We ran PBEsol on ordered CdS$_{0.25}$Te$_{0.75}$ (space group Pmm2, #25) and found that its density is 5.677 g/cm³, its mean distance to the nearest neighbour is 2.673 Å, its lattice constant a is 4.482 Å, its lattice constant b is 8.982 Å, its lattice constant c is 6.282 Å and its mean distance from the Cd site to its 4 nearest neighbours is 2.743 Å.

When Li$_2$Mg$_4$CoAu (space group R-3m, #166) (uniaxial [0001] strain of -2.4%) is calculated with r2SCAN, the density of states within about 0.2 eV of the Fermi level is 0.501 states/eV per atom.

We ran PBE on hexagonal diamond (carbon) and found that its calculated smallest direct gap is 4.960 eV. In experiments on C (diamond, Fd-3m), the smallest direct gap is 7.3 eV (Γ25'v to Γ15c).

We ran CHGNet 0.3.0 (machine-learned potential) on SnSi2O6 (space group C2) (-0.75% biaxial strain in the (001) plane) and found that its volume is 15.5 Å³ per atom.